Calculated properties

| Crystal | Symmetry | System | Method | Electronic density of states near the Fermi level (within about 0.4 eV) [states/eV per atom] |
|---|---|---|---|---|
| TaHf$_3$S$_4$Se$_4$ | Cm | neutral missing Se atom (VSe) (site 1 of 4), 24-atom cell | HSE06+D3(BJ) | 0.264 |